We ran rev-vdW-DF2 on the reaction Ru(MeCp)* → Ru* + (MeCp)* on Ru(0001) (remark: this method puts whole depositions too far uphill) and found that its reaction energy (each species adsorbed separately) is 0.02 eV. We ran RPBE//r2SCAN+rVV10 on the reaction Sb (second layer) + Ge (top layer) → Sb (top layer) + Ge (second layer) (direct exchange between the top two layers; the two bonded atoms swap places directly, with no adatom or vacancy to help) on clean Si(001)-2×1 whose outermost atomic layer is Ge (2.36 nm² cell) (remark: not checked against measurements) and found that its reaction energy is -0.52 eV and its reaction energy (to the product, at the best site found) is -0.70 eV.